Computed values

r²SCAN predicts that orthorhombic Ca2Cu4Ga3 (space group Cmce) has a CIE 1976 lightness of 87, a colour parameter a* of 0.00, a CIELAB b* of 7 and a CIELAB chroma of 7.

r²SCAN predicts that monoclinic Y3Cu4Ga2 (space group C2/m) has a CIE 1976 lightness of 81, a colour parameter a* of -1, a CIELAB b* of 24 and a CIELAB chroma of 24.

r²SCAN predicts that shandite-type Rh3Tl2S2 has a CIE 1976 lightness of 74, a colour parameter a* of -1, a CIELAB b* of 11 and a CIELAB chroma of 12.

r²SCAN gives rhombohedral V5Ga2C3 (space group R-3m) a CIE 1976 lightness of 75, a colour parameter a* of 0.00, a CIELAB b* of -1 and a CIELAB chroma of 1.

r²SCAN+rVV10 predicts that triclinic AuTe2S (space group P-1) has a CIE 1976 lightness of 78, a colour parameter a* of -2, a CIELAB b* of 1 and a CIELAB chroma of 2.

r²SCAN predicts that cubic Mg3PtN (space group Pm-3m) has a CIE 1976 lightness of 77, a colour parameter a* of -11, a CIELAB b* of -7 and a CIELAB chroma of 13.

r²SCAN predicts that tetragonal CaZn4Sn3 (space group P4/mmm) has a CIE 1976 lightness of 81, a colour parameter a* of -1, a CIELAB b* of -5 and a CIELAB chroma of 5.

r²SCAN predicts that tetragonal Mg4TiRh5 (space group P4/mmm) has a CIE 1976 lightness of 76, a colour parameter a* of 0.00, a CIELAB b* of 1 and a CIELAB chroma of 1.